Computed values

HgZnTe2 (P3m1, trigonal) by PET-MAD-S 1.6 (machine-learned potential) → volume 31.9 Å³ per atom
In3Ga3S2Se4 (Cm, monoclinic) by SevenNet-l3i5+D3(BJ) (machine-learned potential) → energy of formation -0.54 eV per atom
YP (yttrium monophosphide) (Fm-3m, cubic), (001) surface, 22.4 Å thick film by PBEsol → theoretical band gap 0.00 eV [experiment: bulk YP (Fm-3m): band gap 1.0 eV]
CsCl-type iron monoaluminide, Zn incorporated on the Al sublattice, substituted fraction x = 1/16 by PBE → substitution energy 1.09 eV